Simulation summary

Crystal & Case & Theory & Remark & Result \\
\hline
SiO2 on 4H-SiC(11-20) & C atom (bonded to 4 Si at 1.75 to 1.93 Å; 1.7 Å from the defect's centre; 2.3 Å into the 4H-SiC from the interface) at a Si dangling bond (backed by three C) (charge +1; 1.1 Å into the 4H-SiC from the interface) in a stack & r2SCAN ΔSCF on HSE06 geometries & atoms' shifts narrowly missed their lab check; one small model of the interface & ΔBE(C 1s) vs. the interior average of defect-free 4H-SiC 0.96 eV \\
am-Al2O3 with a surface OH concentration of 7.2 per nm² & C atom (bonded to H and 2 C) of intact adsorbed hexafluoroacetylacetone (enol), coverage 0.90 per nm² & HSE06 ΔSCF on r2SCAN+rVV10 geometries & not checked against measurements; one small patch, and a learned potential made the glass; the surface is metastable, as it has a lower form; less sure, as electrons probably drifted into a level that the hole pulls down & C 1s XPS chemical shift with respect to gaseous hfacH (C bonded to H and 2 C) -1.20 eV \\
clean (110) surface of NiAl & C atom (bonded to 3 H and C; one of 2 alike) of intact adsorbed SiH3(NEt2), coverage 1.08 per nm² & RPBE ΔSCF on r2SCAN+rVV10 geometries & not checked against measurements; the hole is probably overscreened in this small cell & core-level C 1s binding-energy shift (relative to C bonded to 3 H and C in gaseous SiH3(NEt2), after adding the adsorbate-free surface's work function) -0.76 eV \\
O-covered Ir(111) (0.25 ML, fcc sites, 2×2) & C atom (in C6H15O3Si; bonded to 3 H and C; 5.3 Å above the adsorbate-free surface's top heavy atom; one of 2 alike) of reacted Si(OEt)4 (split into C6H15O3Si (on Ir and O) and C2H5O (on Ir)), coverage 0.98 per nm² & r2SCAN ΔSCF on r2SCAN+rVV10 geometries & not checked against measurements; other products may be lower; the hole is probably overscreened in this small cell; a charge-transfer final state, so the main line may lie higher & core-level C 1s binding-energy shift (relative to C bonded to 3 H and C in gaseous Si(OEt)4, after adding the adsorbate-free surface's work function) 0.67 eV; final-state (screening) part of the C 1s shift (relative to C bonded to 3 H and C in gaseous Si(OEt)4, after adding the adsorbate-free surface's work function) -0.61 eV \\
bare β-Si3N4(0001) & C atom (bonded to H and 2 C, and to Si of the surface; C-C 1.55 to 1.57 Å, C-surface Si 1.84 Å) of intact adsorbed aniline, coverage 0.67 per nm² & HSE06 ΔSCF on r2SCAN+rVV10 geometries & not checked against measurements; the surface is metastable, as it has a lower form & core-level C 1s binding-energy shift (relative to C bonded to H and 2 C in gaseous aniline, 1.39 and 1.39 Å from its heavy neighbours) -0.06 eV \\
hydroxylated monoclinic HfO2(001), with 7.6 bridging OH per nm² & C atom (in C6H16HfN2; bonded to 3 H and N; one of 2 alike) of the adsorbed product of the step O-H* + O-Hf(NEtMe)3* → (O)2Hf(NEtMe)2* + HNEtMe (earlier: Hf(NEtMe)4 binds at O-H and loses NEtMe as HNEtMe), coverage 0.95 per nm² & r2SCAN ΔSCF on r2SCAN+rVV10 geometries & not checked against measurements; the product may have lower forms & XPS chemical shift of C 1s referenced to C bonded to 3 H and one N in TEMAHf vapor -0.30 eV; ΔBE_initial-state(C 1s) vs. C bonded to 3 H and N in Hf(NEtMe)4(g) 0.73 eV; screening part of the C 1s CLS (ref. C bonded to 3 H and N in TEMAH gas) -1.03 eV \\
adsorbate-free W(110) & C atom (bonded to H and 2 C, and to 2 W of the surface) of intact adsorbed hexafluoroacetylacetone (enol), coverage 0.88 per nm² & RPBE ΔSCF on r2SCAN+rVV10 geometries & not checked against measurements & core-level C 1s binding-energy shift (relative to C bonded to H and 2 C in gaseous Hhfac, after adding the adsorbate-free surface's work function) -2.38 eV \\
H–Si(100)(2×1) with one Si–H bond per dimer atom & C atom (in C2H4O2; bonded to 3 H and C) of reacted acetic acid (inserted into a surface Si-Si bond), coverage 0.85 per nm² & HSE06 ΔSCF on r2SCAN+rVV10 geometries & not checked against measurements; other products may be lower & ΔBE(C 1s) vs. C bonded to 3 H and C in AcOH(g) -1.92 eV \\